r2SCAN+U+rVV10 run on orthorhombic YCrO3 finished: ΔHf = -3.2 eV atom⁻¹
r2SCAN+rVV10 run on Bi2In2Se5 in P-3m1, trigonal, (0001) surface finished: surface energy per unit area = 0.1 J/m²